First-principles data

r²SCAN gives SnBi (I-4m2) (face: (1 0 0)) (remark: on (100)) a potential of zero charge in r2SCAN of -0.56 V and a double layer's capacitance in r2SCAN of 14.2 μF/cm². r²SCAN gives bismuth indium telluride (BiIn3Te2) (I4/mmm) (remark: on (110)) a potential of zero charge in r2SCAN of -0.41 V and a double layer's capacitance in r2SCAN of 13.7 μF/cm². r²SCAN gives platinum bismuth telluride (Pt3Bi4Te2) (P31m) (remark: on (0001)) a potential of zero charge in r2SCAN of -0.50 V and a double layer's capacitance in r2SCAN of 17.7 μF/cm². r²SCAN gives PtAu2Sn4 intermetallic (C2/m) (remark: on (20−1)) a potential of zero charge in r2SCAN of -0.35 V and a double layer's capacitance in r2SCAN of 15.7 μF/cm². r²SCAN predicts that Pd7Au4Cd (P-1) (remark: on (001)) has a potential of zero charge in r2SCAN of 0.57 V and a double layer's capacitance in r2SCAN of 13.9 μF/cm².